* NbV (Cmmm): DFT (PBEsol) (remark: without LO-TO splitting) highest zone-center phonon frequency 228 cm⁻¹
* Si2GeO6 (C2, monoclinic), biaxial ε∥ = +0.8%, (010) plane: rigid-ion Morse (force field) (remark: without LO-TO splitting) highest zone-center phonon frequency 1050 cm⁻¹
* AlB2N2P (Cm, monoclinic): PET-OMat-S (machine-learned potential) (remark: without LO-TO splitting) highest zone-center phonon frequency 1389 cm⁻¹
* ordered Si0.5Sn0.5 (Fmmm, orthorhombic), -3.6% biaxial strain in (010), no Poisson relaxation: DFT (PBEsol) (remark: without LO-TO splitting) highest zone-center phonon frequency 485 cm⁻¹
* NiHg (Pm-3m, cubic): MACE-MPA-0 (machine-learned potential) (remark: without LO-TO splitting) highest zone-center phonon frequency 148 cm⁻¹
* MgPbZr2O6 (Pmm2): SevenNet-0 (machine-learned potential) (remark: without LO-TO splitting) highest zone-center phonon frequency 754 cm⁻¹
* zinc-blende AlP (F-43m): r²SCAN+D3(BJ)-ATM (remark: without LO-TO splitting) highest zone-center phonon frequency 444 cm⁻¹ [experiment: zone-centre TO phonon = 439 cm⁻¹ (sphalerite, 298 K)]
* Al4AsPTe3 (P-6m2, hexagonal): MACE-MPA-0 (machine-learned potential) (remark: without LO-TO splitting) highest zone-center phonon frequency 350 cm⁻¹
* GeHf2O6 (C222): MACE-MPA-0 (machine-learned potential) (remark: without LO-TO splitting) highest zone-center phonon frequency 894 cm⁻¹
* MgSnN2 (P3m1, trigonal), pressure: 4 GPa: DFT (PBEsol) (remark: without LO-TO splitting) highest zone-center phonon frequency 674 cm⁻¹
* Mg2GeSiN4 (Pc), at 5 GPa: DFT (PBEsol) (remark: without LO-TO splitting) highest zone-center phonon frequency 900 cm⁻¹
* LaYO3 (P-3m1, trigonal): DFT (PBE) (remark: without LO-TO splitting) highest zone-center phonon frequency 528 cm⁻¹
* NiW (R-3m, rhombohedral): PET-OMat-S (machine-learned potential) (remark: without LO-TO splitting) highest zone-center phonon frequency 215 cm⁻¹
* Sc5InN6 (P2/m, monoclinic): SevenNet-l3i5+D3(BJ) (machine-learned potential) (remark: without LO-TO splitting) highest zone-center phonon frequency 659 cm⁻¹
* TiHfCN (P4/mmm, tetragonal): DFT (PBE) (remark: without LO-TO splitting) highest zone-center phonon frequency 610 cm⁻¹
* CoCuAl3 (P3m1, trigonal): EAM (force field) (remark: without LO-TO splitting) highest zone-center phonon frequency 319 cm⁻¹
* MoWO6 (P4/mmm), +1.5% biaxial strain in the (001) plane, other dimensions held: DFT (LDA) (remark: without LO-TO splitting) highest zone-center phonon frequency 953 cm⁻¹
* 4H-Ge (P6_3/mmc, hexagonal): DFT (PBE) (remark: without LO-TO splitting) highest zone-center phonon frequency 279 cm⁻¹ [experiment: Ge (diamond, Fd-3m): highest zone-centre phonon = 300.7 cm⁻¹ (single crystal, 298 K, Raman scattering)]
* alpha-SnO, +2.4% strain applied along the [001] axis: PBE+D3(BJ) (remark: without LO-TO splitting) highest zone-center phonon frequency 452 cm⁻¹
* InBAsSb (Pmm2, orthorhombic): PET-OMat-S (machine-learned potential) (remark: doubtful: it relaxed to a cell whose proportions differ from the given one's by over 8%; without LO-TO splitting) highest zone-center phonon frequency 570 cm⁻¹
* gamma''-FeN: PET-OMat-S (machine-learned potential) (remark: without LO-TO splitting) highest zone-center phonon frequency 607 cm⁻¹
* Ta4Ru2N3 (C2/m, monoclinic): MACE-MPA-0 (machine-learned potential) (remark: without LO-TO splitting) highest zone-center phonon frequency 509 cm⁻¹
* ordered Sn0.625Si0.375 (P3m1, trigonal): GFN1-xTB (tight binding) (remark: without LO-TO splitting) highest zone-center phonon frequency 434 cm⁻¹
* alpha-WC, +2.4% [1-100]/[11-20] shear strain: rev-vdW-DF2 (remark: without LO-TO splitting) highest zone-center phonon frequency 619 cm⁻¹